Simulation summary

1. ScAgSe2 (No. 19): vdW-DF-cx (remark: doubtful: it includes the strain energy of another functional's geometry) energy of formation -1.13 eV per atom
2. La2IrPt3Ga4 (No. 115), H(i)^0, vs. pure elements, 30 atoms/cell: PET-OMAD-S (machine-learned potential) defect formation energy -0.14 eV
3. Ca2Ag4ZnGa3 (No. 21): BEEF-vdW density of states within about 0.4 eV of the Fermi level 0.472 states/eV per atom
4. Mg6PtIn2 (No. 157), Zn(Pt), sublattice concentration 1/6: GGA-PBEsol density of states within about 0.4 eV of the Fermi level 0.363 states/eV per atom
5. MgV2Pd9 (No. 123), Pd(V)^0, vs. pure elements, 48 atoms/cell: MACE-MPA-0 (machine-learned potential) defect formation energy 0.81 eV
6. TiCo (No. 62), (100) face, film 13.0 angstroms in thickness: LDA (remark: doubtful: it includes the strain energy of another functional's geometry) surface energy 2.70 J/m²
7. YScAs (No. 129), (101) face, film 10.8 angstroms in thickness: GGA-PBEsol density of states within about 0.2 eV of the Fermi level 1.316 states/eV per atom
8. Mg7CuSi4 (No. 6), long dopant–dopant distance: r²SCAN (remark: doubtful) interaction energy of the pair (negative for attraction) -0.081 eV
9. Sr2Au4AgSn3 (No. 115), Sr(Sn)^0 (5-fold site), vs. pure elements, 30 atoms/cell: WC (remark: doubtful: it includes the strain energy of another functional's geometry) defect formation energy 0.56 eV
10. In2Ga2N3As (Cm): HSE12s density of states within about 0.4 eV of the Fermi level 0.083 states/eV per atom
11. InGaBAs3 (No. 44), Ge(As) (next to 2 B), sublattice concentration 1/15: HSE06 calculated widest gap near the Fermi level 0.293 eV, calculated gap between filled and empty levels 0.000 eV
12. CaAuSb, thin film exposing the (10-10) face, thickness ~8 Å, In replacing the outermost Au atoms: r²SCAN work function 4.60 eV
13. SrCoSi (P4/nmm), (100) surface, 5.8 Å film: r²SCAN work function 2.62 eV
14. Y3FeAg, thin film exposing the (010) face, roughly 8 angstroms thick, using the ordered phase's crystallographic axes: GGA-PBEsol lattice constant a 8.157 Å, lattice constant b 8.218 Å, mean distance to the nearest neighbour 2.590 Å, height between the outermost atoms 5.874 Å
15. Al6NP4As (Pm), neutral P-on-As antisite, 48-atom cell: HSE06 calculated widest gap near the Fermi level 0.988 eV, calculated gap between filled and empty levels 0.988 eV
16. InGaAl4P6 (No. 156), In(P)^0 (site 5 of 6), 36-site supercell: TASK (remark: doubtful) net spin moment of the cell 2 μB